DFT results

According to r2SCAN, ordered AlP$_{0.25}$As$_{0.75}$ (Amm2) has an electron effective mass of 0.31 m_0. At the r2SCAN level, AgInTeSe (P1) (P1 ordered phase, 58% dissimilar pairs) shows an electron effective mass of 0.06 m_0. According to mBJ, Ir$_{2}$BiAsS$_{2}$ (P2$_{1}$) has an electron effective mass of 0.78 m_0. At the HSE06 level, Cs2CuBrCl6 (I4/mmm) shows an electron effective mass of 0.63 m_0. According to r2SCAN, Sr$_{4}$Sb$_{2}$S (I4/mmm) has an electron effective mass of 0.32 m_0. At the PBEsol level, chalcopyrite AgGaTe$_{2}$ ((001)-plane biaxial strain: +1.5%) (remark: doubtful: the gap is so narrow that the bands may be inverted) shows an electron effective mass of 0.03 m_0. According to PBEsol, LaCdSbS (R-3m) has an electron effective mass of 0.12 m_0. At the r²SCAN+D3(BJ) level, C$_{28}$H$_{14}$F$_{2}$N$_{4}$ (P-1) (remark: doubtful: the gap is so narrow that the bands may be inverted) shows an electron effective mass of 0.84 m_0. At the r²SCAN+D3(BJ) level, C$_{2}$H$_{4}$O$_{2}$SSe (Pc) (uniaxial strain ε = -1% along [010]) shows an electron effective mass of 1.02 m_0. At the HSE06+D3(BJ) level, C5H10N2Te2 (C2/c) (at 2 GPa) shows an electron effective mass of 1.31 m_0. According to PBEsol, Ba$_{2}$Lu$_{2}$O$_{5}$ (Ima2) ((100)-plane biaxial strain: -0.75%) has an electron effective mass of 0.47 m_0. According to MS2, SrSiF (R-3m) has an electron effective mass of 0.31 m_0. According to HSE06, Cu$_{2}$InGaS$_{4}$ (I-42m) (at 1.5 GPa) has an electron effective mass of 0.18 m_0. At the PBEsol level, Mg$_{4}$ZnCdO$_{6}$ (C2) (uniaxial strain ε = +1% along [010]) shows an electron effective mass of 0.27 m_0. At the HSE06+D3 level, Kr (P63/mmc) (at 0.5 GPa) shows an electron effective mass of 0.47 m_0. In the lab, Kr (solid, Fm-3m) at ambient pressure shows an electron mass of 0.5 m_e (from Wannier series of methyl iodide impurity, impurity absorption spectra). According to r2SCAN, B5PAs3Sb (R3m) (-1% biaxial strain in the (0001) plane) has an electron effective mass of 0.30 m_0. At the PBEsol level, Ca2HFBr2 (P-4m2) (remark: doubtful: it relaxed to a cell whose proportions differ from the given one's by over 8%) shows an electron effective mass of 0.58 m_0. At the r2SCAN level, YGaN$_{2}$ (P-3m1) shows an electron effective mass of 0.28 m_0. At the HISS level, C$_{9}$H$_{3}$BCl$_{4}$F$_{2}$N$_{2}$ (P-1) (at 3 GPa) shows an electron effective mass of 1.95 m_0. According to HSE06, Mg$_{2}$CdZnS$_{4}$ (P3m1) has an electron effective mass of 0.24 m_0. At the v2-sregTM level, SrSnHf2O6 (R3) (remark: doubtful) shows an electron effective mass of 1.11 m_0. According to rev-vdW-DF2, Bi$_{2}$SnGeSb$_{2}$Te$_{8}$ (Pm) (remark: doubtful: the gap is so narrow that the bands may be inverted) has an electron effective mass of 0.12 m_0. At the PBEsol+D3(BJ) level, LaFI$_{2}$ (P6$_{3}$/mmc) shows an electron effective mass of 1.61 m_0. According to LDA, Si$_{2}$HCl$_{5}$ (P2$_{1}$/c) (uniaxial strain ε = +3.6% along [001]) has an electron effective mass of 2.34 m_0. According to r2SCAN, Zn$_{2}$CrO$_{4}$ (C2/c) (remark: doubtful) has an electron effective mass of 1.90 m_0. At the GFN1-xTB (tight binding) level, ZrMo$_{2}$S$_{8}$ (P-3m1) shows an electron effective mass of 1.61 m_0. At the SG4 level, Ba3ZnO4 (R-3c) shows an electron effective mass of 0.98 m_0. According to HSE06, CdZn2SeTe2 (P3m1) has an electron effective mass of 0.12 m_0. According to r2SCAN, CaAl$_{2}$ZrO$_{6}$ (R3) (remark: doubtful) has an electron effective mass of 2.27 m_0. According to r²SCAN+rVV10, layered perovskite K$_{2}$SrTa$_{2}$O$_{7}$ has an electron effective mass of 0.45 m_0. According to HSE06, MgGaSiN$_{3}$ (Cc) ((001)-plane biaxial strain: +2%) has an electron effective mass of 0.31 m_0. According to PBEsol, defect chalcopyrite CdAl$_{2}$Te$_{4}$ (I-4) (remark: doubtful) has an electron effective mass of 0.30 m_0.